Crystal	Symmetry	System	Method	Result	measured
Ba2Sn2Se3S	Pm	-	r2SCAN+rVV10	crystal density 5.37 g/cm³; energy above the convex hull of competing phases 27 meV/atom; atomization energy per atom 4.28 eV atom⁻¹	-
Mg2Pd	I4/mcm	-	r²SCAN	volume 18.9 Å³ per atom	-
rhombohedral BaTiO3	R3m	gap: G0W0, wavelength: 589, thickness: 500	r2SCAN+rVV10 with independent particles and G0W0's gap, at long wavelengths	independent-particle refractive index in the long-wavelength limit 2.20; IPA birefringence Δn(0) in the static limit 0.058	BaTiO3 (P4mm): refractive index 2.365 (at 546 nm); BaTiO3 (tetragonal, P4mm): size of the birefringence 0.073 (single crystal, 293 K, average of four crystals, optically negative)
IrSrN	P4/mmm	-	r²SCAN	charge-current spin polarization P$_{j}$ (majority spin positive) 0.0 %; lowest Drude plasma frequency in any crystal direction 1.62 eV; maximum plasma frequency (r2SCAN) 10.03 eV; ρλ product 14.2 10⁻¹⁶ Ω m²; ρλ figure of merit along the optimum axis 5.0 10⁻¹⁶ Ω m²; ρ × λ (worst-case axis) 164.0 10⁻¹⁶ Ω m²	-